Calculated properties

DD-PBE0 run on V_O filled by one H in amorphous In-Zn-O, In:Zn = 1:3 (remark: a learned potential made the glass; not checked against measurements; only 10 of 21 sites gave a value; in r2SCAN it would probably ionise first at some sites) finished: site-to-site variation (standard deviation) of the lowest single-step migration energy, H moving among metals at charge +1 = 0.57 eV
DFT-r2SCAN run on a-InGaZnO₄ (cooled at 3 K/ps) with interstitial H (remark: a learned potential made the glass; not checked against measurements) finished: σ over sites of the lowest single-hop barrier, proton hopping to another O, charge +1 = 0.22 eV